DFT results

Within HSE06, Al-site Sn in InAlP₂ [#115] (remark: a lower state may be missing; a charge may not be stable; this method missed its lab check on levels) is found to have an emission width at 300 K (hole capture at charge 0) of 0.34 eV.